Calculated properties

N on O's site with added H near the interface of amorphous SiO2 on amorphous InGaZnO4 (model 2), 6.4 Å into the amorphous InGaZnO4 from interface 1 by HISS (remark: one site in one model; a metastable level in HSE06; the glass itself may hold the carrier; the defect moves or rebonds away from this site; includes a wider rearrangement of the stack; an unsure charge correction; its depth differs with its charge; the same calculation in HSE06 missed its lab check) -> thermodynamic transition level ε(+5/+4) relative to the valence band maximum of amorphous InGaZnO4 3.14 eV